Computed values

cubic perovskite thallium manganese chloride (space group Pm3̄m) was studied in HSE06, where its calculated electronic band gap equals 4.89 eV.
Within DD-r2SCANH with spin-orbit coupling, orthorhombic Pb₃TeO₄I₂ (space group Amm2) is found to have a calculated electronic band gap of 2.58 eV.
orthorhombic Hg₂BeI₂Br₄ (space group C222) was studied in rev-vdW-DF2, where its calculated electronic band gap equals 1.41 eV.
Within HSE06, orthorhombic CsRb₃AuSb (space group Cmcm) is found to have a calculated electronic band gap of 0.85 eV.